First-principles data

When tetragonal Er1 Fe2 Si2 (116) (I4/mmm) is calculated with DFT (r2SCAN), the surface energy is 1.87 J/m2.
When the (010) surface of Zr2V3Si4 (Pnma) is calculated with DFT (r2SCAN), the work function is 4.56 eV.
When Zn$_3$Al$_2$S$_6$ (R3, #146) is calculated with the study of doping limits (r2SCAN, against HSE06's band edges), the n-type doping limit below the conduction-band bottom is 1.037 eV and the p-type doping limit above the valence-band top is 0.99 eV.
We ran DFT (r2SCAN) on TaNiGe (Pnma, #62) and found that its volume is 14.0 Å³/atom.